First-principles data

PtSSe (S-Pt-Se from the top) on HfS2 halfway between AbC AcB and AbC BaC stacking (sites lettered from the bottom, anions in capitals, strained to a common lattice) was studied in DFT (LDA) (remark: not checked against measurements), where its energy referenced to the AbC AcB stacking order equals 24.97 meV per unit cell, its vertical distance between the nearest atomic planes of adjacent layers equals 3.030 Å and its out-of-plane potential difference (top minus bottom, in vacuum) equals -667.3 mV.
a PtSe2-supported SnSSe layer (Se-Sn-S upward) in AbC BaC registry (sites lettered from the bottom, anions in capitals, strained to a common lattice) was studied in r2SCAN+rVV10 (remark: not checked against measurements), where its energy referenced to the AbC AcB stacking order equals -6.47 meV per unit cell, its vertical distance between the nearest atomic planes of adjacent layers equals 3.146 Å, its out-of-plane potential difference (top minus bottom, in vacuum) equals -268.7 mV, its interlayer C-mode frequency (rigid-layer approximation) equals 14.4 1/cm, its rigid-layer breathing mode frequency equals 27.2 1/cm and its interlayer electron transfer (bottom to top) equals -0.35 ×10¹² cm⁻².
Within r2SCAN+rVV10, a bilayer of SnSSe (S-Sn-Se from the bottom) with its upper layer shifted 5/6 of the cell's long diagonal from AbC CbA stacking (sites lettered from the bottom, anions in capitals, AbC AcB is at 1/3) (remark: not checked against measurements) is found to have an energy referenced to the AbC AcB stacking order of 49.26 meV per unit cell, a vertical distance between the nearest atomic planes of adjacent layers of 3.532 Å and an out-of-plane potential difference (top minus bottom, in vacuum) of 588.8 mV.
double-layer MgI2 with a 180° interlayer rotation and atomic planes stacked AbC CbA from bottom to top (sites lettered from the bottom, anions in capitals) was studied in DFT (LDA) (remark: not checked against measurements), where its energy referenced to the AbC AcB stacking order equals 56.35 meV per unit cell and its vertical distance between the nearest atomic planes of adjacent layers equals 4.109 Å.
a ZrS2-supported PtSSe layer (S-Pt-Se upward) in AbC BaC registry (sites lettered from the bottom, anions in capitals, strained to a common lattice) was studied in optB86b-vdW (remark: not checked against measurements; sensitive to the choice of valence shells), where its energy referenced to the AbC AcB stacking order equals 8.08 meV per unit cell and its vertical distance between the nearest atomic planes of adjacent layers equals 2.915 Å.
an antiparallel MgBr2/ZrSe2 heterobilayer with AbC BaC stacking (MgBr2 on top) (sites lettered from the bottom, anions in capitals, strained to a common lattice) was studied in rev-vdW-DF2 (remark: not checked against measurements; sensitive to the choice of valence shells), where its energy referenced to the AbC AcB stacking order equals 9.60 meV per unit cell and its vertical distance between the nearest atomic planes of adjacent layers equals 3.236 Å.
a HfSe2-supported SnSSe layer (Se-Sn-S upward) in AbC BaC registry (sites lettered from the bottom, anions in capitals, strained to a common lattice) was studied in optB86b-vdW (remark: not checked against measurements; sensitive to the choice of valence shells), where its energy referenced to the AbC AcB stacking order equals 14.35 meV per unit cell and its vertical distance between the nearest atomic planes of adjacent layers equals 3.141 Å.
Within rev-vdW-DF2, an antiparallel MgCl2 bilayer at the midpoint of the sliding path from AbC AcB to AbC BaC (sites lettered from the bottom, anions in capitals) (remark: not checked against measurements) is found to have an energy referenced to the AbC AcB stacking order of 9.33 meV per unit cell and a vertical distance between the nearest atomic planes of adjacent layers of 3.192 Å.
Within HSE06-D3(BJ) on r2SCAN+rVV10 geometries, a bilayer of ZrSSe (Se-Zr-S from the bottom) on ZrSSe (S-Zr-Se from the bottom) in AbC CbA stacking (sites lettered from the bottom, anions in capitals) (remark: not checked against measurements; sensitive to the layer spacing, which this method didn't relax) is found to have an energy referenced to the AbC AcB stacking order of 116.14 meV per unit cell.
an antiparallel bilayer made of MgBr2 lying on HfSe2, stacked midway between the AbC AcB and AbC BaC configurations (sites lettered from the bottom, anions in capitals, strained to a common lattice) was studied in rev-vdW-DF2 (remark: not checked against measurements; sensitive to the choice of valence shells), where its energy referenced to the AbC AcB stacking order equals 15.64 meV per unit cell and its vertical distance between the nearest atomic planes of adjacent layers equals 3.315 Å.
Within HSE06-D3(BJ) on r2SCAN+rVV10 geometries, ZrSSe (S-Zr-Se from the top) on SnSe2 halfway between AbC AcB and AbC BaC stacking (sites lettered from the bottom, anions in capitals, strained to a common lattice) (remark: not checked against measurements; sensitive to the layer spacing, which this method didn't relax) is found to have an energy referenced to the AbC AcB stacking order of 13.81 meV per unit cell.
a bilayer of HfSSe (Se-Hf-S from the bottom) on ZrS2 midway between AbC AcB and AbC BaC stacking (sites lettered from the bottom, anions in capitals, strained to a common lattice) was studied in optB86b-vdW (remark: not checked against measurements; sensitive to the choice of valence shells), where its energy referenced to the AbC AcB stacking order equals 14.81 meV per unit cell and its vertical distance between the nearest atomic planes of adjacent layers equals 3.141 Å.
Within r2SCAN+rVV10, a HfSSe monolayer (S-Hf-Se from the bottom) on HfSe2, the upper layer displaced by 5/12 of the long diagonal of the cell relative to AbC CbA stacking (sites lettered from the bottom, anions in capitals, strained to a common lattice, AbC AcB is at 1/3) (remark: not checked against measurements) is found to have an energy referenced to the AbC AcB stacking order of 6.96 meV per unit cell, a vertical distance between the nearest atomic planes of adjacent layers of 3.193 Å and an out-of-plane potential difference (top minus bottom, in vacuum) of -34.1 mV.